Calculated properties

According to r²SCAN, Ru₄Pt₄Sb (Cmmm, No. 65) has a mean atomic volume of 16 Å3/atom.